DFT results

We ran PET-MAD-S 1.6 (machine-learned potential) on cubic Fr2AgGaF6 in Fm-3m (biaxial ε_∥ = -1.5%, (111) plane) (remark: without LO-TO splitting) and found that its highest zone-center phonon frequency is 466 cm⁻¹.